compound & system & method & remark & result \\
\hline
W in place of one N atom in the top plane of the N-terminated ε-TaN(10-11) surface & W shifts off the site during geometry optimization & RPBE on rescaled rev-vdW-DF2 geometries & the same calculation in rev-vdW-DF2 missed its lab check on pure metals & substitution energy (W taken from solid W, N returned to gaseous NH3 minus 3/2 H2) 4.17 eV \\
Hf in place of one Ti atom 4.5 Å below the Ti(0001) surface & - & BEEF-vdW on rescaled rev-vdW-DF2 geometries & the same calculation in rev-vdW-DF2 missed its lab check on pure metals; magnetic, but relaxed without spin & reaction energy ΔE for host + Hf(s) → Hf-substituted host + Ti(s) 0.14 eV \\
Zn in place of one Al atom in the top plane of the Al/Sc-terminated Al3Sc(111) surface & - & RPBE on rescaled rev-vdW-DF2 geometries & the same calculation in rev-vdW-DF2 missed its lab check on pure metals & reaction energy ΔE for host + Zn(s) → Zn-substituted host + Al(s) 0.26 eV; segregation energy relative to the equivalent site 4.9 Å below the surface (negative if this site is favored) 0.11 eV \\
Y on Ti's site in amorphous TiN & mean over sites & r²SCAN & not checked against measurements; a learned potential made the glass & energy of substitution with Y and Ti chemical potentials taken from the bulk elements 0.46 eV \\
one magnesium atom incorporated on the iridium sublattice of IrAl at 4.4 Å below the Al/Ir-terminated (110) face & - & rev-vdW-DF2 & this method missed its lab check on pure metals & reaction energy ΔE for host + Mg(s) → Mg-substituted host + Ir(s) 1.85 eV \\
Ag on W's site in amorphous WN & mean over sites & PBEsol on r2SCAN geometries & not checked against measurements; a learned potential made the glass & energy of substitution with Ag and W chemical potentials taken from the bulk elements 2.36 eV \\
oxygen incorporated at one Si lattice site 4.1 Å beneath the NbSi$_2$(10$\bar{1}$2) surface (Si-terminated) & O shifts off the site during geometry optimization & BEEF-vdW on rescaled rev-vdW-DF2 geometries & the same calculation in rev-vdW-DF2 missed its lab check on pure metals & formation energy of substitutional O on the Si site relative to H$_2$O(g) − H$_2$(g) and Si(s) 2.86 eV \\
B in place of one W atom in the top plane of the W(110) surface & - & rev-vdW-DF2 & this method missed its lab check on pure metals & ΔE$_{sub}$ (B from BH$_3$(g) − 3/2 H$_2$(g), W to W(s)) -0.12 eV; segregation energy relative to the equivalent site 4.4 Å below the surface (negative if this site is favored) -1.58 eV \\